DFT (r2SCAN) predicts that V<sub>Li</sub><sup>×</sup> in intermetallic Li<sub>8</sub>Pb<sub>3</sub> in R-3m (site 6c at 0 0 0.27, Li-rich) has a defect formation energy without geometry optimisation of 1.06 eV.

DFT (r2SCAN) predicts that a neutral Zn vacancy in YZnSn2 in P4/nmm (Zn-rich) has a defect formation energy without geometry optimisation of 0.76 eV.

DFT (r2SCAN) gives V<sub>S</sub><sup>×</sup> in BaYCuS<sub>3</sub> (barium yttrium copper sulfide) in Cmcm (site 4c at 0 0.93 0.25, S-rich) a defect formation energy without geometry optimisation of 4.59 eV and a ΔM<sub>net</sub> of 0.0 μ_B.

DFT (r2SCAN) gives V<sub>Cr</sub><sup>×</sup> in ScCr<sub>6</sub>Ge<sub>6</sub> (scandium chromium germanide) in Amm2 (site 4c at 0.25 0 0.48, Cr-rich) a defect formation energy without geometry optimisation of 0.75 eV and a ΔM<sub>net</sub> of 4.4 μ_B.